* Na₂PdP (Cmcm, no. 63): r2SCAN photon-energy span of the optically clear window above the lowest-lying plasmon mode 0.00 eV, bandwidth of hyperbolic dispersion 0.42 eV, chroma C* 11, CIE 1976 lightness (L*) 60, a* 9, CIE 1976 colour parameter b* 5
* La₄GeTe₃ (Cmmm, no. 65): r2SCAN photon-energy span of the optically clear window above the lowest-lying plasmon mode 0.00 eV, bandwidth of hyperbolic dispersion 0.00 eV, chroma C* 2, CIE 1976 lightness (L*) 59, a* -1, CIE 1976 colour parameter b* 2